Task: estimate the r2SCAN shifted to the HSE06 gap result for In2Sc4O9 [P-3c1].
Answer: absorption threshold for vertical transitions at α = 1 μm⁻¹ 5.57 eV, calculated absorption onset relative to the band gap 0.14 eV, absorption threshold for vertical transitions at α = 10 μm⁻¹ 5.92 eV, optical absorption coefficient for vertical transitions at a wavelength of 589 nm 0.00 per μm and η_max of an ideal 0.5 μm thick solar cell (direct transitions only) 0.0 %